First-principles data

Task: estimate the rVV10 result for trigonal InSiTe3 (P-31m, #162) (remark: without LO-TO splitting).
Answer: highest zone-center phonon 455 cm⁻¹

Q: What does rVV10 give for TaGaSeCl4 (C2)?
A: The lowest optical phonon at the zone centre (negative if imaginary) is 26.98 cm⁻¹.